Simulation summary

1. non-crystalline SiO2 with 4.1 surface OH groups per square nanometer, reaction OH* + toluidine → C7H8N* + H2O (toluidine = p-toluidine), 1.45 nm² cell, gas at 10 Pa: transition-state theory on rev-vdW-DF2//r²SCAN+rVV10 (remark: not checked against measurements; one patch of a glass that a learned potential made; the slab has a lower form) Arrhenius activation energy of desorption of the gaseous product (250 °C) 0.38 eV, log10 of the rate constant of desorption of the gaseous product in s⁻¹ (250 °C) 12.0
2. non-crystalline Ta2O5 with 4.7 surface OH groups per square nanometer, reaction O-H* + Ru(EtCp)(NC4H4) → O-Ru(EtCp)* + pyrrole (Ru(EtCp)(NC4H4) = (ethylcyclopentadienyl)(pyrrolyl)ruthenium), 1.27 nm² cell, gas at 10 Pa: transition-state theory on HSE06-D3(BJ)//r²SCAN+rVV10 (remark: not checked against measurements; one patch of a glass that a learned potential made; the slab has a lower form) Arrhenius activation energy of desorption of the gaseous product (250 °C) 0.91 eV, log10 of the rate constant of desorption of the gaseous product in s⁻¹ (250 °C) 8.5
3. hydroxylated monoclinic ZrO2(-111), with 4.5 bridging OH per nm², carrying the product of MoCl5 → MoCl4* + Cl*, reaction MoCl4* + H2 → MoHCl3* + HCl, 1.33 nm² cell, gas at 10 Pa: transition-state theory on optB88-vdW//r²SCAN+rVV10 (remark: not checked against measurements; the precursor's own reaction is doubtful; the reference surface relaxed to a lower form; with estimated vibrations) Arrhenius activation energy of desorption of the gaseous product (250 °C) 0.29 eV, log10 of the rate constant of desorption of the gaseous product in s⁻¹ (250 °C) 13.0
4. non-crystalline Al2O3 with 7.2 surface OH groups per square nanometer, reaction [C6H13S]* + MoCl5 → Cl* + [C6H13S]MoCl4 at a full inhibitor layer of hexanethiol (bound by HexSH + OH* → C6H13S* + H2O; 4.5 per nm²), less one molecule per cell,, 1.11 nm² cell, gas at 10 Pa: transition-state theory on rev-vdW-DF2//r²SCAN+rVV10 (remark: not checked against measurements; in the adsorbed product the ligand only bridges to the surface; one patch of a glass that a learned potential made; the separated products may be too high; the slab has a lower form; with estimated vibrations) Arrhenius activation energy of desorption of the gaseous product (400 °C) 1.22 eV, log10 of the rate constant of desorption of the gaseous product in s⁻¹ (400 °C) 12.3
5. Si(110), with one H on each top Si atom, reaction Si-H* + Si2H6 → Si-SiH3* + SiH4, 1.25 nm² cell, gas at 10 Pa: transition-state theory on optB88-vdW//r²SCAN+rVV10 (remark: not checked against measurements) Arrhenius activation energy of desorption of the gaseous product (250 °C) 0.12 eV, log10 of the rate constant of desorption of the gaseous product in s⁻¹ (250 °C) 12.1
6. a-Si3N4 with 4.3 NH2/nm² and 4.3 NH/nm², reaction N-H* + Ru(EtCp)(NC4H4) → N-Ru(EtCp)* + pyrrole (Ru(EtCp)(NC4H4) = (ethylcyclopentadienyl)(pyrrolyl)ruthenium), 1.16 nm² cell, gas at 10 Pa: transition-state theory on optB88-vdW//r²SCAN+rVV10 (remark: not checked against measurements; its edge-sharing tetrahedra may be unusually reactive; one patch of a glass that a learned potential made; the slab has a lower form) Arrhenius activation energy of desorption of the gaseous product (250 °C) 1.16 eV, log10 of the rate constant of desorption of the gaseous product in s⁻¹ (250 °C) 7.5
7. non-crystalline HfO2 with 6.7 surface OH groups per square nanometer, reaction [C6H6N]* + HfCp2Cl2 → Cl* + [C6H6N]Hf(C5H5)2Cl (HfCp2Cl2 = dichlorobis(cyclopentadienyl)hafnium) at a full inhibitor layer of aniline (bound by aniline + OH* → C6H6N* + H2O; 4.2 per nm²), less one molecule per cell,, 1.19 nm² cell, gas at 10 Pa: transition-state theory on optB88-vdW//r²SCAN+rVV10 (remark: not checked against measurements; one patch of a glass that a learned potential made; with estimated vibrations) Arrhenius activation energy of desorption of the gaseous product (250 °C) 1.52 eV, log10 of the rate constant of desorption of the gaseous product in s⁻¹ (250 °C) 3.2
8. AlN(0001) with every outermost Al atom capped, 75% by NH2 and 25% by NH3, reaction N-H* + HfCl4 → N-HfCl3* + HCl, 1.00 nm² cell, gas at 10 Pa: transition-state theory on optB88-vdW//r²SCAN+rVV10 (remark: not checked against measurements; the polar slab has an unscreened field) Arrhenius activation energy of desorption of the gaseous product (250 °C) 0.40 eV, log10 of the rate constant of desorption of the gaseous product in s⁻¹ (250 °C) 11.0